Computed values

The (001) surface of tetragonal LaO$_4$Sb in I4$_1$/a, #88 (11.6 Å film) was studied in OFR2, where its IP equals 7.0 eV.
Within DFT-r2SCAN, the (010) surface of TiTaO4 in P21/c (9.4 Å film) is found to have an IP of 4.6 eV.
Within DFT-PBEsol, the (010) surface of orthorhombic K$_2$PdS$_2$ in Cmc2$_1$, #36 (22.9 Å film) is found to have an IP of 3.2 eV.
Within HISS+SOC, the (001) surface of orthorhombic ClO$_3$PbV in Pnma, #62 (7.1 Å film) is found to have an IP of 8.6 eV.
Within DFT (LDA), the (11-20) surface of Rb2HfF6 in P-3m1 (9.1 Å film) is found to have an IP of 8.2 eV.
The (010) surface of In5P4Sb in Cm (8.5 Å film) was studied in DFT-r2SCAN, where its IP equals 5.3 eV.
Within DFT-PBEsol, the (001) surface of orthorhombic BaCaSn in Pnma, #62 (4.8 Å film) is found to have an IP of 2.2 eV.
Within r2SCAN+D3(BJ), a 2D form of monoclinic Hf$_2$S$_8$SnZr in C2/m, #12 (2 layers) is found to have an IP of 6.9 eV.
A 2D form of rhombohedral PtSe$_2$ in R-3m, #166 (1 layer) was studied in HSE12s, where its IP equals 6.1 eV.
The (11-20) surface of In4NP3 in P3m1 (4.0 Å film) was studied in DFT-r2SCAN, where its IP equals 5.6 eV.
The (10-10) surface of NaIrS2 in P-3m1 (15.7 Å film) was studied in DFT (LDA), where its IP equals 4.7 eV.
A 2D form of monoclinic ClCoF in P2$_1$/m, #11 (2 layers) was studied in r2SCAN+rVV10, where its IP equals 6.6 eV.
Within WC, the (100) surface of tetragonal AuKTe$_2$ in P4/mbm, #127 (12.1 Å film) is found to have an IP of 5.1 eV.
A 2D form of rhombohedral HfPt$_2$S$_6$ in R-3, #148 (2 layers) was studied in rVV10, where its IP equals 6.2 eV.
Within r2SCAN+rVV10, a 2D form of orthorhombic AlCrSe$_3$ in Cmc2$_1$, #36 (1 layer) is found to have an IP of 6.1 eV.
Within DFT-r2SCAN, the (100) surface of orthorhombic Br$_2$CaClNa in Cmcm, #63 (4.1 Å film) is found to have an IP of 7.1 eV.
A 2D form of triclinic AsSSi in P-1, #2 (4 layers) was studied in DFT (LDA) (remark: doubtful: the cell may not be fully relaxed), where its IP equals 5.4 eV.
Within DFT-PBEsol, the (100) surface of tetragonal CaCl$_2$Cs$_2$I$_2$ in I4/mmm, #139 (10.8 Å film) is found to have an IP of 5.5 eV.
The (010) surface of monoclinic O$_2$Y in C2/m, #12 (5.6 Å film) was studied in DFT-r2SCAN, where its IP equals 4.0 eV.
Within DFT-PBEsol, the (010) surface of monoclinic BeCd$_2$MgTe$_4$ in Cm, #8 (6.6 Å film) is found to have an IP of 5.4 eV.
The (100) surface of Hg3Zn2Te5 in I-4m2 (6.7 Å film) was studied in DFT-PBEsol, where its IP equals 4.9 eV.
The (010) surface of monoclinic AlIn$_3$N$_3$P in Cm, #8 (7.1 Å film) was studied in DFT-HSE06, where its IP equals 4.5 eV.
The (100) surface of LiMgCl2Br in P21/m (12.5 Å film) was studied in DFT-r2SCAN, where its IP equals 7.6 eV.
The (010) surface of monoclinic Pb$_4$SSnTe$_4$ in Cm, #8 (4.6 Å film) was studied in DFT-PBEsol, where its IP equals 4.7 eV.
Within DFT-r2SCAN, neutral antisite manganese on the magnesium sublattice (Mn$_\text{Mg}$) in a sheet of Cl$_6$Mg$_2$Mn (27-atom cell) is found to have an IP of 7.0 eV.
The (010) surface of orthorhombic Al$_3$GaInSb$_5$ in Imm2, #44 (8.8 Å film) was studied in DFT-PBEsol, where its IP equals 4.7 eV.
The (001) surface of Ca4FeO5 in I4/m (9.4 Å film) was studied in TASK, where its IP equals 0.6 eV.
Within r2SCAN+D3(BJ), a sheet of Sn3S5Se in P31m (1 layer) (remark: doubtful) is found to have an IP of 6.9 eV.
Within DFT-HSE06, the (100) surface of CaSbO4 in P-1 (15.4 Å film) is found to have an IP of 7.7 eV.
Within DFT-PBEsol, the (100) surface of monoclinic MgPb$_6$S$_7$ in C2/m, #12 (12.9 Å film) is found to have an IP of 4.5 eV.
The (11-20) surface of Cd3Hg2Se5 in R3m (8.6 Å film) was studied in DFT-PBEsol, where its IP equals 5.5 eV.
Within HISS+SOC, a 2D form of monoclinic Cl$_4$GaOTa in C2, #5 (3 layers) is found to have an IP of 7.9 eV.